{"compound": "Ir-Cu-Al compound IrCu4Al5", "space_group": "#83", "method": "HSE06", "volume [Å³ per atom]": 13.2}
{"compound": "yttrium iron silicide (YFe2Si2)", "space_group": "#69", "method": "PET-OMat-S (machine-learned potential)", "volume [Å³ per atom]": 14.9}
{"compound": "Ga5InAs3Sb3", "space_group": "#156", "system": "(0001)-plane biaxial strain: +1.6%", "method": "PET-MAD-S 1.6 (machine-learned potential)", "volume [Å³ per atom]": 27.5}
{"compound": "Ca-Al-Pt-Pb compound CaAl2PtPb", "space_group": "#42", "method": "PBEsol", "volume [Å³ per atom]": 21.5}